formula & space group & functional & remark & result \\
\hline
Rb3WH7 & Fmm2 & HSE & - & computed bandgap energy 2.73 eV \\
La₂YScSb₄ & P2/m & r2SCAN+rVV10 & metallic, and in good metals electrons carry most of the heat & Pugh's ratio B/G 1.74; longitudinal sound velocity 4.27 km/s; transverse speed of sound 2.43 km/s; Debye sound velocity v_D 2.70 km/s; Θ_D 256 K; minimum lattice thermal conductivity κ_min 0.52 W/m·K \\
PdPuO4 & P21/c & r2SCAN+U & - & nearest-neighbour bond length d(Pd–O) 2.00 Å; nearest-neighbour bond length d(Pu–O) 2.05 Å \\
Cs2MgS2 & Ibam & r2SCAN+rVV10 shifted to the HSE06 gap & - & refractive index n along [100] at λ = 589 nm 1.95; refractive index for 589 nm light polarised parallel to the b-axis 1.94; refractive index n_c at 589 nm 1.96 \\
SrCdAsI & R3̄m & r2SCAN+rVV10 & - & nearest-neighbour bond length d(Cd–As) 2.74 Å; nearest-neighbour bond length d(Sr–As) 3.19 Å; nearest-neighbour bond length d(Sr–I) 3.24 Å \\
γ-Au₅Zn₈ & - & r²SCAN & - & ε_1 at 633 nm -16; imaginary permittivity ε″ at 633 nm 35 \\
NaMo6Br13 & P-1 & r2SCAN+U+rVV10 & - & avg. Bader vol. (Na) 10.1 Å³; avg. Bader vol. (Mo) 13.8 Å³; avg. Bader vol. (Br) 34.5 Å³ \\
La₂PdAu₃Si₄ & P4̄m2 & r²SCAN & - & DOS at E_F with SOC 0.41 per eV per atom \\